First-principles data

r2SCAN+U predicts that Mn2SeO6 [P312] has a density of 5.01 g/cm^3 and a decomposition energy ΔEd (compound minus competing phases) of 74 meV atom⁻¹.
r2SCAN+rVV10 predicts that Bi2CuO2I3 [P21/m] has a density of 7.22 g/cm^3, a decomposition energy ΔEd (compound minus competing phases) of 23 meV atom⁻¹ and a cohesion energy of 3.26 eV atom⁻¹.